Simulation summary

| formula | system | theory | remark | effective coordination number in cation layer 1, counted from the positively polarized surface | effective coordination number in cation layer 2, counted from the positively polarized surface | effective coordination number in cation layer 3, counted from the positively polarized surface |
|---|---|---|---|---|---|---|
| isolated slab with 3 metal-atom layers built from bulk ferroelectric Pca21 Hf0.5Zr0.5O2 in the (011) orientation | polar axis c, Hf and Zr in alternate planes, bare, faces named by its polarization as cut | r2SCAN+rVV10 | not checked against measurements; the film left that phase as it relaxed, and what it became depends on the search | 4.7 | 5.3 | 4.9 |